Simulation summary

Task: estimate the r2SCAN result for Mg substituting for Hf near the a-HfO2/a-SiO2 interface (at a depth of 0.2 Å in amorphous SiO2 from interface 2, 7-fold coordinated by O) (remark: one site in one model; includes a wider rearrangement of the stack; involves a charge at which the stack's own anions bond to each other; not converged with the cell's size; the same calculation in HSE06 missed its lab check).
Answer: transition level above valence band of amorphous HfO2 (0/-2) 0.56 eV

Task: estimate the DD-r2SCAN result for a defect pair of a substitutional As impurity and a substitutional P impurity in Ge (germanium) (spin-polarized, total moment 0 μB at charge state +2 and 1 μB at charge state +1) (remark: the pair isn't bound at some charges; from an extrapolated curve; such values missed their lab check).
Answer: relaxation energy (charge +1, from the geometry of charge +2) 0.22 eV and Huang Rhys factor (charge +1, from the geometry of charge +2) 15

Task: estimate the PBEsol result for the band of the wag of NH2 bonded to Hf and Si (the 3rd highest in wavenumber of 3 such; one mode per cell) at the reacting site after the step N-H* + HfCl4 → N-HfCl3* + HCl on (0001) face of beta-Si3N4 carrying 6.0 NH2 sites and 6.0 NH sites per nm² (in-plane cell area of 1.5 nm²) (remark: not checked against measurements; the product may have lower forms; less sure, as it couples to atoms that were held).
Answer: infrared intensity (per cell, field normal to the surface) 15 km/mol

Q: What does HSE06 give for the Si–vacancy pair moving on the B sublattice in cubic boron arsenide [F-43m, No. 216] (path: the lowest for long-range travel, charge -2) (remark: not checked against measurements)?
A: The lowest principal value of the saddle's elastic dipole less the ground state's orientation average (positive if it expands the crystal) is -4.9 eV, the middle principal value of the saddle's elastic dipole less the ground state's orientation average (positive if it expands the crystal) is 0.8 eV and the highest principal value of the saddle's elastic dipole less the ground state's orientation average (positive if it expands the crystal) is 9.7 eV.

Q: What does PBEsol ΔSCF on r2SCAN+rVV10 geometries give for a Ta atom (in a molecule with no bond to the surface; bonded to 5 N) of intact adsorbed Ta(NMe2)5 on α-cristobalite SiO2(101) with 4.9 Q³ silanols/nm² (θ = 0.61 nm⁻²) (remark: not checked against measurements; at best metastable, as a reacted form is lower; less sure for a transition metal in a compound)?
A: The core-level Ta 4f7/2 binding-energy shift (relative to Ta bonded to 5 N in gaseous Ta(NMe2)5) is 0.01 eV.

Q: What does r2SCAN+rVV10//rev-vdW-DF2 give for the reaction TaCp(CO)3* → Ta(CO)3* + (Cp)* on N-terminated ε-TaN(10-11) (remark: this method puts whole depositions too far uphill)?
A: The reaction energy (each species adsorbed separately) is -0.28 eV.

Q: What does LAK on r2SCAN geometries give for an In atom (bonded to 6 O; 3.52 Å from the defect) at an O vacancy holding one H (charge -1; as H on metal; the missing O was bonded to 3 Ga; nearest metals Ga at 2.0 Å, Ga at 2.2 Å, Ga at 2.2 Å, Ga at 3.4 Å and In at 3.5 Å) in non-crystalline In-Ga oxide of metal composition In:Ga = 1:5 (remark: such values missed their lab check, which had only other elements; a learned potential made the glass; it may ionize in a larger cell; metals trap two of the electrons, and in HSE06 such forms are almost never as stable as charge +1)?
A: The quadrupole coupling C_Q of ¹¹⁵In is 139 MHz.

Task: estimate the RPBE ΔSCF on r2SCAN+rVV10 geometries result for a Cl atom (in Cl4W; bonded to W, and to Co of the surface; one of 2 alike) of reacted WCl6 (split into Cl4W (on Co) and 2 × Cl (on Co)) on pristine Co(0001) (θ = 1.19 nm⁻²) (remark: its lab check passed, but had no case like this; other products may be lower).
Answer: core-level Cl 2p3/2 binding energy (from the Fermi level, calibrated to one measured line) 198.58 eV

Q: What does r2SCAN+rVV10//rev-vdW-DF2 give for the reaction Ni(tmeda)Cl2(g) → Ni(s) + 5/2 C(s) + N2(g) + 7/2 CH4(g) + 2 HCl(g) (tmeda: tetramethylethylenediamine) (remark: this method missed its lab check, putting depositions too far uphill)?
A: The electronic reaction energy is -0.18 eV, the reaction free energy with each gas at 1 bar (200 °C) is -4.68 eV, the reaction free energy with each gas at 1 bar (300 °C) is -5.48 eV and the reaction free energy with each gas at 1 bar (400 °C) is -6.28 eV.

Task: estimate the LAK on r2SCAN geometries result for rutile GeO2 (P42/mnm) with Ta on 2.08% of the Ge sites (7.5×10²⁰ cm⁻³) (periodic array of neutral dopants, at the undoped r2SCAN lattice, no spin-orbit coupling) (remark: not checked against measurements; dopant states pin the Fermi level, so the carrier count is an estimate).
Answer: mean energy of the third-lowest majority-spin Ta d level in the conduction band (above the valence band edge) 5.29 eV, bottom of the third-lowest majority-spin Ta d level in the conduction band (above the valence band edge) 5.24 eV, top of the third-lowest majority-spin Ta d level in the conduction band (above the valence band edge) 5.33 eV, filling of the third-lowest majority-spin Ta d level in the conduction band 0.0 % and share on Ta of the third-lowest majority-spin Ta d level in the conduction band 65 %

Q: What does LDA give for rutile-type TiO2 with 2 Mg and 4 Sb substituted on the Ti sublattice per 12-formula-unit cell (lowest arrangement found, stress-free, space group Pmmn, the ideal rutile cell's axes a ≤ b, single domain at 0 K and fixed strain) (remark: the same calculation in r2SCAN+rVV10 missed its lab check; undoped rutile TiO2 comes out much too soft)?
A: The permittivity between fields of ±1 MV/cm (along b) is 32.6, the polarization induced by 1 MV/cm (along b) is 2.80 μC/cm² and the energy density stored at 1 MV/cm (along b) is 1.39 J/cm³.

Task: estimate the optB88-vdW on rev-vdW-DF2 geometries result for an ordered monolayer of the thiol C2H6S (R-SH → RS* + ½ H2, R = ethyl) on pristine Al(111) (grafting density 4.84 molecules/nm², 1 per simulation cell) (remark: not checked against measurements; noisy by about 0.05 eV).
Answer: work function of the uncoated surface 4.26 eV

Q: What does transition-state theory on rev-vdW-DF2//r2SCAN+rVV10 give for the reaction N2H4 → NHNH2* + H* (dissociative adsorption) on bare RuO2(110) (1.18 nm² cell) (remark: r2SCAN+rVV10 missed its lab check on barriers; its electronic state is in doubt; r2SCAN+rVV10's magnetism here may be an artefact)?
A: The log10 of the rate constant of crossing the barrier in s⁻¹ (from the adsorbed state, 100 °C) is 10.5, the log10 of the rate constant of crossing the barrier in s⁻¹ (from the adsorbed state, 200 °C) is 11.0, the log10 of the rate constant of crossing the barrier in s⁻¹ (from the adsorbed state, 300 °C) is 11.3 and the log10 of the rate constant of crossing the barrier in s⁻¹ (from the adsorbed state, 400 °C) is 11.5.

Q: What does HSEsol give for a substitutional Os impurity at the Ga site in GaN (gallium(III) nitride) (lowest-energy configuration for each charge state) (remark: not checked against measurements)?
A: The transition level above valence band (+1/0) is 2.88 eV, the pressure coefficient of the transition level's height above the valence band (+1/0) is 0 meV/GPa and the pressure coefficient of the transition level's depth below the conduction band (+1/0) is 36 meV/GPa.

Task: estimate the r2SCAN ΔSCF on r2SCAN+rVV10 geometries result for a P atom (bonded to 3 H, and to Ga of the surface) of intact adsorbed PH3 on bare (110) face of In0.5Ga0.5As (θ = 0.69 nm⁻²) (remark: its lab check passed, but had no case like this; the alloy is an ordered stand-in).
Answer: core-level P 2p3/2 binding energy (from the vacuum level of the adsorbate-free surface, calibrated to one measured line) 136.24 eV

Q: What does r2SCAN+rVV10 give for orthorhombic antipolar HfO2 (space group No. 61, Pbca) containing erbium on 6.25% of its cation sites and charge-balancing oxygen vacancies on 1.56% of its O sites (Hf30Er2O63 SQS supercell, one configuration, matched to the polar phase's (111) plane at +2% biaxial strain, own lowest-energy orientation)?
A: The volume per cation site is 34.13 Å³ and the mean in-plane stress (positive if tensile) is 7.5 GPa.

Q: What does PBEsol give for Ga randomly substituted for Al in RuAl (ruthenium aluminide) [Pm-3m, No. 221] (defect-to-lattice-site ratio 6.1:100, corresponding to 12% of the aluminum positions)?
A: The density is 8.38 g/cm³ and the volume change from the perfect crystal with as many sites (uncertain by 0.5 points or more) is 0.1 %.

Task: estimate the PBEsol on r2SCAN geometries result for substitutional rhenium on an titanium site in a-Ru50Ti50 (mean of the per-site values) (remark: not checked against measurements; a learned potential made the glass; only 1 site gave a value).
Answer: substitution energy (against bulk Re and bulk Ti) 1.02 eV

Task: estimate the r2SCAN with a full core hole result for an O atom (neighbours Zn at 1.89 Å (which has 5 O), Ga at 1.92 Å (4 O), Zn at 1.97 Å (4 O), In at 2.45 Å (6 O); 3.93 Å from the defect) at an O vacancy (charge +2; the missing O was bonded to 2 In, 1 Ga and 1 Zn; nearest metals In at 2.2 Å, Ga at 2.3 Å, In at 2.3 Å, Zn at 2.9 Å and Zn at 3.4 Å) in amorphous 2:1:3 indium-gallium-zinc oxide (remark: such values missed their lab check; a learned potential made the glass; includes a lasting rearrangement of the glass).
Answer: shift of the onset of the O K-edge absorption (relative to the same atom without the defect) -0.02 eV and shift of the centroid of the O K-edge absorption (relative to the same atom without the defect) 0.14 eV

Q: What does HSE06 give for O vacancy with added N near the amorphous Al2O3/amorphous InGaZnO4 interface (in the amorphous InGaZnO4, 2.5 Å away from interface 2) (remark: one site in one model; the defect moves or rebonds away from this site; this method missed its lab check)?
A: The isotropic N-14 hyperfine coupling of the atom with the most spin (charge state +4) is 43.9 MHz.

Task: estimate the DD-PBE0 on HSE06 geometries result for a defect pair of a substitutional C impurity at the Al site and a substitutional Si impurity at the Al site in alpha-aluminium oxide [R-3c, No. 167] (charge -1, spin 1/2, about C1 symmetry, nucleus: O with 1 C at 1.41 Å and 2 Al at 1.83 to 2.10 Å, 1.41 Å from the atom with the most spin).
Answer: isotropic ¹⁷O hyperfine coupling a -19.4 MHz, axial ¹⁷O hyperfine coupling b (A∥ = a + 2b) -14.5 MHz, quadrupole coupling eQVzz/h of ¹⁷O -8.27 MHz and net spin on the atom (in its Voronoi cell) 0.073 electrons

Task: estimate the PBE0-D3(BJ)//ωB97X-D3(BJ) result for the gas-phase formation of Ta(OH)3F2 and HF from Ta(OH)2F3 and H2O by protonolysis (remark: the same calculation in ωB97M-V missed its lab check on activation energies; the saddle lies below the separated products).
Answer: activation enthalpy at 298 K (from separated reactants, singlet path) 17.3 kJ/mol

Task: estimate the LAK on r2SCAN geometries result for an H atom (neighbours In at 1.88 Å (which has 4 O), In at 2.01 Å (5 O), In at 2.15 Å (5 O); nearest O at 2.45 and 2.54 Å) at an O vacancy with one H 3.5 Å away (charge 0; as H on metal; the missing O was bonded to 3 In; the metals nearest to the vacant site are In at 2.0 Å, In at 2.3 Å, In at 2.5 Å, In at 2.8 Å and Zn at 3.4 Å) in amorphous In-Ga-Zn oxide (In:Ga:Zn = 5:1:6) (remark: a learned potential made the glass; it may ionize in a larger cell; this form is never the stable one in HSE06).
Answer: net s spin on the atom (in its PAW sphere) 0.005 electrons

Q: What does r2SCAN give for a Ga atom (neighbours O at 1.85, 1.86, 1.86 and 1.86 Å; nearest metal In at 2.97 Å; 3.5 Å from the defect) at an O vacancy holding one H (charge 0; as H on metal; the missing O was bonded to 1 In, 1 Ga and 1 Zn; nearest metals In at 2.1 Å, Zn at 2.1 Å, Ga at 3.0 Å, Ga at 3.5 Å and Zn at 3.7 Å) in reduced-density amorphous InGaZnO4 (ρ = 4.75 g cm⁻³) (remark: not checked against measurements; a learned potential made the glass; this method's Ga and In couplings were 30 to 70% too small in two measured radicals; the isotropic part lacks core polarization; this form is never the stable one in HSE06)?
A: The isotropic ⁶⁹Ga hyperfine coupling is 55.8 MHz, the principal ⁶⁹Ga hyperfine value (smallest in size) is 54.7 MHz, the principal ⁶⁹Ga hyperfine value (middle in size) is 55.9 MHz and the principal ⁶⁹Ga hyperfine value (largest in size) is 56.8 MHz.

Task: estimate the PBEsol on HSE06 geometries result for a defect pair of a substitutional Ca impurity at the Hf site and an interstitial Cu atom in monoclinic hafnium dioxide [P2_1/c, No. 14] (charge 0, spin 1/2, about C1 symmetry, nucleus: O with 1 Cu at 1.90 Å, 2 Hf at 2.06 to 2.14 Å and 1 Ca at 2.33 Å, 1.9 Å from the atom with the most spin).
Answer: isotropic ¹⁷O hyperfine coupling a -38.0 MHz, axial ¹⁷O hyperfine coupling b (A∥ = a + 2b) -17.2 MHz, quadrupole coupling eQVzz/h of ¹⁷O -4.09 MHz and net spin on the atom (in its Voronoi cell) 0.105 electrons

Task: estimate the HISS result for vacant O site near the boundary between non-crystalline SiO2 and non-crystalline InGaZnO4 (model 2) (in the amorphous InGaZnO4, 1.2 Å away from interface 1) (remark: one site in one model; one charge is only metastable; the defect moves or rebonds away from this site; an unsure charge correction; a lower structure may be missing; the same calculation in HSE06 missed its lab check).
Answer: transition level above valence band of amorphous InGaZnO4 (+2/+1) 6.73 eV and transition level above valence band of amorphous InGaZnO4 (+2/0) 4.70 eV

Task: estimate the ωB97M-V/SMD//B3LYP-D4 result for F⁻ attack on a Ge(OH)3-OGe(OH)3 cluster representing GeO2 with Ge–O bond rupture in aqueous medium (no explicit water beyond the model, etchant concentration 1 mol·L⁻¹, associative mechanism) (remark: this method missed its lab check; the change with temperature is unreliable; the vibrations don't confirm a saddle; with so few waters the barrier may be far off).
Answer: Gibbs energy barrier at 80 °C (largest rise from the reactants or any minimum reached first) 62.9 kJ/mol and log10 of the Eyring rate per bond in s⁻¹ (80 °C, 1 mol/L of etchant) 3.6

Q: What does r2SCAN+rVV10 on rescaled r2SCAN geometries give for S diffusing interstitially in Ta (tantalum metal) [Im-3m, No. 229] (remark: not checked against measurements)?
A: The migration barrier for diffusion in three dimensions (without zero-point energy) is 1.21 eV and the migration barrier for diffusion in three dimensions (with zero-point energy from r2SCAN) is 1.19 eV.

Q: What does ωB97X-D3(BJ) give for gaseous Zr(GeH3)(NMe2)3⁻ (doublet, anion of: tris(dimethylamido)(germyl)zirconium)?
A: The lowest Hirshfeld spin population on one dimethylamido ligand is 0.03 and the highest Hirshfeld spin population on one dimethylamido ligand is 0.07.

Q: What does r2SCAN give for Cu in place of Al at the Σ = 7 (321) symmetric tilt grain boundary (tilt axis [-111]) in CsCl-type NiAl (solute on the Al site 0.6 Å away from the interface plane, boundary area of 0.92 nm² per solute atom) (remark: not checked against measurements)?
A: The segregation energy from a substitutional site in bulk NiAl (negative if bound) is -0.12 eV.

Q: What does PBE0-D3(BJ)/SMD//B3LYP-D4 give for Si-H bond breaking of Si(GeH3)3-H, modeling SiGe, by water with the help of NH3 in aqueous medium (plus 3 explicit H2O, etchant conc. 1 M, proceeding associatively) (remark: this method missed its lab check; the change with temperature is unreliable)?
A: The log10 of the Eyring rate per bond in s⁻¹ (80 °C, 1 mol/L of etchant) is -3.3.

Q: What does PBE0-D3(BJ)/SMD//B3LYP-D4 give for the aqueous oxidation of the Si-Ge bond of SiH2(GeH3)-GeH3 (a cluster model of SiGe) by H2O2 (no further explicit waters, etchant at 1 mol/L, one-step oxidation) (remark: this method missed its lab check; the change with temperature is unreliable; another saddle is lower in this method; ωB97M-V's barriers for Ge and SiGe are far above those from measured etch rates)?
A: The log10 of the Eyring rate per bond in s⁻¹ (80 °C, 1 mol/L of etchant) is -13.2.